1. H_i in amorphous InGaZnO₄ generated with a cooling rate of 270 K/ps, 168-atom supercell, sample 3: HSE06 (relaxed in HSE06) (remark: a learned potential made the glass; not checked against measurements; the RPA puts such levels lower in energy) thermodynamic transition level (+1/-1) below E_C (most favorable site per charge state, only hydride configurations at q = -1) -0.99 eV, (+1/-1) charge transition level below the conduction band minimum, between the most stable site of each charge state -0.64 eV